At the HSE06 level, SnHfO$_3$ [R3m, #160] shows a calculated energy band gap of 3.7 eV.

At the LDA+SOC level, FrCdI$_2$Cl [P4/mmm, #123] shows a N(E) within ~0.4 eV of E$_F$ of 0.262 states/eV per atom, a VRH shear modulus G of 13.93 GPa, a Young's modulus E in the Hill approximation of 36.42 GPa, a max. Γ phonon freq. (computed cell) of 220.9 cm^-1, a Poisson's ratio ν$_H$ in the Hill approximation of 0.307 and a longitudinal acoustic velocity (polycrystalline average) of 2.906 km/s.